DFT results

formula, space group, system, functional, result
In2Ag2GeS6, Cc, -, "HSE06 with spin-orbit coupling where it matters, at 300 K", electron density-of-states effective mass (HSE06) 0.25 mₑ
SnMgP2(100) surface, I-42d, -, r²SCAN, specific surface energy 0.9 J m-2
tetragonal BiOI, -, -, r2SCAN+rVV10, "lattice thermal conductivity κa at room temperature from r2SCAN BTE calculations 3.71 W/m·K; κL along b at room temperature (r2SCAN, phonon BTE) 3.71 W/m·K; lattice contribution to the c-axis thermal conductivity at room temperature from Boltzmann transport theory at the r2SCAN level 0.57 W/m·K; MFP below which phonons contribute 50% of κ_lat at room temperature (r²SCAN, BTE) 17.5 nm; κL (avg., isotopically pure, 300 K, r2SCAN-BTE) 2.67 W/m·K; four-phonon scattering fraction for heat-carrying modes at room temperature from the Boltzmann transport equation with r2SCAN 15.4 %"
FeCo4, I4/m, (100) surface, r²SCAN, E_vac − EF 4.3 eV